W2MoTe2Se4 in P3m1 / r²SCAN+rVV10 / ρ_calc: 8.34 g/cm³
AgNiPdF6 in P42nm / r²SCAN+U / ρ_calc: 5.43 g/cm³